Simulation summary

Task: estimate the scalar-relativistic PBE0 result for the Be–Ba pair (neutral atoms, isolated) (lowest electronic state found, head-on collision, vs. center-of-mass energy) (remark: not checked against measurements).
Answer: internuclear separation at closest approach for E = 1 eV 2.180 Å, internuclear separation at closest approach for E = 3 eV 1.875 Å, internuclear separation at closest approach for E = 10 eV 1.491 Å, internuclear separation at closest approach for E = 30 eV 1.185 Å, internuclear separation at closest approach for E = 100 eV 0.857 Å and internuclear separation at closest approach for E = 300 eV 0.605 Å

Q: What does scalar-relativistic MP2 give for the N–Rh pair (neutral atoms, isolated) (lowest electronic state found, head-on collision, vs. center-of-mass energy) (remark: not checked against measurements)?
A: The internuclear separation at closest approach for E = 10 eV is 1.128 Å, the internuclear separation at closest approach for E = 30 eV is 0.992 Å, the internuclear separation at closest approach for E = 100 eV is 0.805 Å, the internuclear separation at closest approach for E = 300 eV is 0.628 Å, the internuclear separation at closest approach for E = 1000 eV is 0.4268 Å and the internuclear separation at closest approach for E = 3000 eV is 0.2773 Å.

Task: estimate the scalar-relativistic CCSD(T) result for an isolated pair of neutral Al and Sn atoms (lowest electronic state found, head-on collision, by centre-of-mass energy) (remark: not checked against measurements).
Answer: internuclear separation at closest approach for E = 1 eV 1.963 Å, internuclear separation at closest approach for E = 3 eV 1.830 Å, internuclear separation at closest approach for E = 10 eV 1.592 Å, internuclear separation at closest approach for E = 30 eV 1.312 Å, internuclear separation at closest approach for E = 100 eV 1.018 Å and internuclear separation at closest approach for E = 300 eV 0.784 Å

Q: What does scalar-relativistic LDA give for the Ar–W pair (neutral atoms, isolated) (lowest electronic state found, head-on collision, vs. center-of-mass energy) (remark: not checked against measurements)?
A: The internuclear separation at closest approach for E = 300 eV is 0.833 Å, the internuclear separation at closest approach for E = 1000 eV is 0.597 Å and the internuclear separation at closest approach for E = 3000 eV is 0.4234 Å.

Task: estimate the scalar-relativistic MP2 result for the Ti–Cr pair (neutral atoms, isolated) (lowest electronic state found, head-on collision, vs. center-of-mass energy) (remark: not checked against measurements).
Answer: internuclear separation at closest approach for E = 100 eV 0.876 Å, internuclear separation at closest approach for E = 300 eV 0.689 Å, internuclear separation at closest approach for E = 1000 eV 0.500 Å and internuclear separation at closest approach for E = 3000 eV 0.3344 Å

Q: What does scalar-relativistic PBE0 give for an isolated pair of neutral B and Tc atoms (lowest electronic state found, head-on collision, by centre-of-mass energy) (remark: not checked against measurements)?
A: The internuclear separation at closest approach for E = 1000 eV is 0.3797 Å and the internuclear separation at closest approach for E = 3000 eV is 0.2383 Å.

Q: What does scalar-relativistic Hartree-Fock give for a homonuclear pair of neutral niobium atoms in isolation (lowest electronic state found, head-on collision, vs. center-of-mass energy) (remark: not checked against measurements)?
A: The internuclear separation at closest approach for E = 3000 eV is 0.4708 Å.

Task: estimate the scalar-relativistic Hartree-Fock result for the Sc–Y pair (neutral atoms, isolated) (lowest electronic state found, head-on collision, vs. center-of-mass energy) (remark: not checked against measurements).
Answer: internuclear separation at closest approach for E = 3 eV 2.122 Å, internuclear separation at closest approach for E = 10 eV 1.710 Å, internuclear separation at closest approach for E = 30 eV 1.398 Å, internuclear separation at closest approach for E = 100 eV 1.077 Å, internuclear separation at closest approach for E = 300 eV 0.819 Å and internuclear separation at closest approach for E = 1000 eV 0.567 Å

Task: estimate the scalar-relativistic LDA result for the Sc–Re pair (neutral atoms, isolated) (lowest electronic state found, head-on collision, vs. center-of-mass energy) (remark: not checked against measurements).
Answer: internuclear separation at closest approach for E = 300 eV 0.836 Å, internuclear separation at closest approach for E = 1000 eV 0.619 Å and internuclear separation at closest approach for E = 3000 eV 0.4419 Å

Task: estimate the scalar-relativistic ωB97M-V result for the Br–Rb pair (neutral atoms, isolated) (lowest electronic state found, head-on collision, vs. center-of-mass energy) (remark: not checked against measurements).
Answer: internuclear separation at closest approach for E = 1 eV 2.080 Å, internuclear separation at closest approach for E = 3 eV 1.987 Å, internuclear separation at closest approach for E = 10 eV 1.782 Å, internuclear separation at closest approach for E = 30 eV 1.492 Å, internuclear separation at closest approach for E = 100 eV 1.152 Å and internuclear separation at closest approach for E = 300 eV 0.869 Å

Q: What does scalar-relativistic Hartree-Fock give for an isolated pair of neutral Cd and Te atoms (lowest electronic state found, head-on collision, by centre-of-mass energy) (remark: not checked against measurements)?
A: The internuclear separation at closest approach for E = 1 eV is 2.290 Å, the internuclear separation at closest approach for E = 3 eV is 2.083 Å, the internuclear separation at closest approach for E = 10 eV is 1.801 Å, the internuclear separation at closest approach for E = 30 eV is 1.530 Å, the internuclear separation at closest approach for E = 100 eV is 1.242 Å and the internuclear separation at closest approach for E = 300 eV is 0.996 Å.

Task: estimate the scalar-relativistic r2SCAN result for an isolated pair of neutral Al and Ca atoms (lowest electronic state found, head-on collision, by centre-of-mass energy) (remark: not checked against measurements).
Answer: internuclear separation at closest approach for E = 1000 eV 0.4255 Å and internuclear separation at closest approach for E = 3000 eV 0.2641 Å

Q: What does scalar-relativistic PBE0 give for the Be–K pair (neutral atoms, isolated) (lowest electronic state found, head-on collision, vs. center-of-mass energy) (remark: not checked against measurements)?
A: The internuclear separation at closest approach for E = 1 eV is 2.256 Å, the internuclear separation at closest approach for E = 3 eV is 1.828 Å, the internuclear separation at closest approach for E = 10 eV is 1.315 Å, the internuclear separation at closest approach for E = 30 eV is 1.004 Å, the internuclear separation at closest approach for E = 100 eV is 0.706 Å and the internuclear separation at closest approach for E = 300 eV is 0.4571 Å.

Task: estimate the scalar-relativistic Hartree-Fock result for the Ba–Pb pair (neutral atoms, isolated) (lowest electronic state found, head-on collision, vs. center-of-mass energy) (remark: not checked against measurements; lacks spin-orbit coupling, which matters here).
Answer: internuclear separation at closest approach for E = 1 eV 2.612 Å, internuclear separation at closest approach for E = 3 eV 2.420 Å, internuclear separation at closest approach for E = 10 eV 2.043 Å, internuclear separation at closest approach for E = 30 eV 1.708 Å and internuclear separation at closest approach for E = 100 eV 1.353 Å

Q: What does scalar-relativistic Hartree-Fock give for an isolated pair of neutral Mg and Si atoms (lowest electronic state found, head-on collision, by centre-of-mass energy) (remark: not checked against measurements)?
A: The internuclear separation at closest approach for E = 1 eV is 1.994 Å, the internuclear separation at closest approach for E = 3 eV is 1.814 Å, the internuclear separation at closest approach for E = 10 eV is 1.510 Å, the internuclear separation at closest approach for E = 30 eV is 1.136 Å, the internuclear separation at closest approach for E = 100 eV is 0.812 Å and the internuclear separation at closest approach for E = 300 eV is 0.594 Å.

Q: What does scalar-relativistic r2SCAN give for an isolated pair of neutral Rb and Ba atoms (lowest electronic state found, head-on collision, by centre-of-mass energy) (remark: not checked against measurements)?
A: The internuclear separation at closest approach for E = 1 eV is 2.846 Å, the internuclear separation at closest approach for E = 3 eV is 2.436 Å, the internuclear separation at closest approach for E = 10 eV is 2.023 Å, the internuclear separation at closest approach for E = 30 eV is 1.659 Å, the internuclear separation at closest approach for E = 100 eV is 1.286 Å and the internuclear separation at closest approach for E = 300 eV is 0.971 Å.

Task: estimate the scalar-relativistic LDA result for the Si–Ru pair (neutral atoms, isolated) (lowest electronic state found, head-on collision, vs. center-of-mass energy) (remark: not checked against measurements).
Answer: internuclear separation at closest approach for E = 1 eV 1.553 Å, internuclear separation at closest approach for E = 3 eV 1.506 Å, internuclear separation at closest approach for E = 10 eV 1.387 Å, internuclear separation at closest approach for E = 30 eV 1.214 Å, internuclear separation at closest approach for E = 100 eV 0.987 Å and internuclear separation at closest approach for E = 300 eV 0.759 Å

Task: estimate the scalar-relativistic MP2 result for the In–Sn pair (neutral atoms, isolated) (lowest electronic state found, head-on collision, vs. center-of-mass energy) (remark: not checked against measurements; less sure, as one determinant describes the pair poorly).
Answer: internuclear separation at closest approach for E = 300 eV 0.988 Å

Task: estimate the scalar-relativistic r2SCAN result for the Be–Pb pair (neutral atoms, isolated) (lowest electronic state found, head-on collision, vs. center-of-mass energy) (remark: not checked against measurements).
Answer: internuclear separation at closest approach for E = 300 eV 0.622 Å, internuclear separation at closest approach for E = 1000 eV 0.4065 Å and internuclear separation at closest approach for E = 3000 eV 0.2597 Å

Task: estimate the scalar-relativistic PBE0 result for the Cl–Mo pair (neutral atoms, isolated) (lowest electronic state found, head-on collision, vs. center-of-mass energy) (remark: not checked against measurements).
Answer: internuclear separation at closest approach for E = 1 eV 1.736 Å, internuclear separation at closest approach for E = 3 eV 1.668 Å, internuclear separation at closest approach for E = 10 eV 1.516 Å, internuclear separation at closest approach for E = 30 eV 1.301 Å, internuclear separation at closest approach for E = 100 eV 1.031 Å and internuclear separation at closest approach for E = 300 eV 0.795 Å

Task: estimate the scalar-relativistic LDA result for the Rb–Rh pair (neutral atoms, isolated) (lowest electronic state found, head-on collision, vs. center-of-mass energy) (remark: not checked against measurements).
Answer: internuclear separation at closest approach for E = 1 eV 1.776 Å, internuclear separation at closest approach for E = 3 eV 1.702 Å, internuclear separation at closest approach for E = 10 eV 1.558 Å, internuclear separation at closest approach for E = 30 eV 1.367 Å, internuclear separation at closest approach for E = 100 eV 1.124 Å and internuclear separation at closest approach for E = 300 eV 0.901 Å

Task: estimate the scalar-relativistic Hartree-Fock result for the Al–Cs pair (neutral atoms, isolated) (lowest electronic state found, head-on collision, vs. center-of-mass energy) (remark: not checked against measurements).
Answer: internuclear separation at closest approach for E = 1 eV 2.580 Å, internuclear separation at closest approach for E = 3 eV 2.239 Å, internuclear separation at closest approach for E = 10 eV 1.831 Å, internuclear separation at closest approach for E = 30 eV 1.483 Å, internuclear separation at closest approach for E = 100 eV 1.106 Å and internuclear separation at closest approach for E = 300 eV 0.809 Å

Q: What does scalar-relativistic LDA give for an isolated pair of neutral Be and I atoms (lowest electronic state found, head-on collision, by centre-of-mass energy) (remark: not checked against measurements)?
A: The internuclear separation at closest approach for E = 1000 eV is 0.3775 Å and the internuclear separation at closest approach for E = 3000 eV is 0.2349 Å.

Task: estimate the scalar-relativistic CCSD(T) result for an isolated pair of neutral Kr and Pb atoms (lowest electronic state found, head-on collision, by centre-of-mass energy) (remark: not checked against measurements; lacks spin-orbit coupling, which matters here).
Answer: internuclear separation at closest approach for E = 1 eV 2.508 Å, internuclear separation at closest approach for E = 3 eV 2.228 Å, internuclear separation at closest approach for E = 10 eV 1.892 Å, internuclear separation at closest approach for E = 30 eV 1.579 Å and internuclear separation at closest approach for E = 100 eV 1.246 Å

Task: estimate the scalar-relativistic r2SCAN result for the Fe–Se pair (neutral atoms, isolated) (lowest electronic state found, head-on collision, vs. center-of-mass energy) (remark: not checked against measurements).
Answer: internuclear separation at closest approach for E = 1 eV 1.648 Å, internuclear separation at closest approach for E = 3 eV 1.584 Å, internuclear separation at closest approach for E = 10 eV 1.444 Å, internuclear separation at closest approach for E = 30 eV 1.249 Å, internuclear separation at closest approach for E = 100 eV 1.003 Å and internuclear separation at closest approach for E = 300 eV 0.787 Å

Task: estimate the scalar-relativistic ωB97M-V result for the Mg–Ti pair (neutral atoms, isolated) (lowest electronic state found, head-on collision, vs. center-of-mass energy) (remark: not checked against measurements).
Answer: internuclear separation at closest approach for E = 1 eV 2.299 Å, internuclear separation at closest approach for E = 3 eV 1.943 Å, internuclear separation at closest approach for E = 10 eV 1.520 Å, internuclear separation at closest approach for E = 30 eV 1.203 Å, internuclear separation at closest approach for E = 100 eV 0.906 Å and internuclear separation at closest approach for E = 300 eV 0.628 Å

Task: estimate the scalar-relativistic CCSD(T) result for the O–Ti pair (neutral atoms, isolated) (lowest electronic state found, head-on collision, vs. center-of-mass energy) (remark: not checked against measurements).
Answer: internuclear separation at closest approach for E = 1000 eV 0.3622 Å and internuclear separation at closest approach for E = 3000 eV 0.2232 Å

Q: What does scalar-relativistic PBE0 give for the Ga–Tc pair (neutral atoms, isolated) (lowest electronic state found, head-on collision, vs. center-of-mass energy) (remark: not checked against measurements)?
A: The internuclear separation at closest approach for E = 1 eV is 1.845 Å, the internuclear separation at closest approach for E = 3 eV is 1.750 Å, the internuclear separation at closest approach for E = 10 eV is 1.573 Å, the internuclear separation at closest approach for E = 30 eV is 1.350 Å, the internuclear separation at closest approach for E = 100 eV is 1.077 Å and the internuclear separation at closest approach for E = 300 eV is 0.837 Å.

Q: What does scalar-relativistic MP2 give for the Be–Na pair (neutral atoms, isolated) (lowest electronic state found, head-on collision, vs. center-of-mass energy) (remark: not checked against measurements)?
A: The internuclear separation at closest approach for E = 1 eV is 2.063 Å, the internuclear separation at closest approach for E = 3 eV is 1.674 Å, the internuclear separation at closest approach for E = 10 eV is 1.157 Å, the internuclear separation at closest approach for E = 30 eV is 0.831 Å, the internuclear separation at closest approach for E = 100 eV is 0.584 Å and the internuclear separation at closest approach for E = 300 eV is 0.3891 Å.

Q: What does scalar-relativistic PBE0 give for the Zr–Tl pair (neutral atoms, isolated) (lowest electronic state found, head-on collision, vs. center-of-mass energy) (remark: not checked against measurements)?
A: The internuclear separation at closest approach for E = 300 eV is 0.983 Å, the internuclear separation at closest approach for E = 1000 eV is 0.736 Å and the internuclear separation at closest approach for E = 3000 eV is 0.535 Å.

Q: What does scalar-relativistic MP2 give for the Ca–Hf pair (neutral atoms, isolated) (lowest electronic state found, head-on collision, vs. center-of-mass energy) (remark: not checked against measurements; lacks spin-orbit coupling, which matters here)?
A: The internuclear separation at closest approach for E = 1 eV is 2.409 Å, the internuclear separation at closest approach for E = 3 eV is 2.076 Å, the internuclear separation at closest approach for E = 10 eV is 1.664 Å, the internuclear separation at closest approach for E = 30 eV is 1.372 Å and the internuclear separation at closest approach for E = 100 eV is 1.076 Å.

Q: What does scalar-relativistic MP2 give for the Mg–Sb pair (neutral atoms, isolated) (lowest electronic state found, head-on collision, vs. center-of-mass energy) (remark: not checked against measurements)?
A: The internuclear separation at closest approach for E = 1 eV is 2.152 Å, the internuclear separation at closest approach for E = 3 eV is 1.964 Å, the internuclear separation at closest approach for E = 10 eV is 1.645 Å, the internuclear separation at closest approach for E = 30 eV is 1.320 Å, the internuclear separation at closest approach for E = 100 eV is 1.013 Å and the internuclear separation at closest approach for E = 300 eV is 0.775 Å.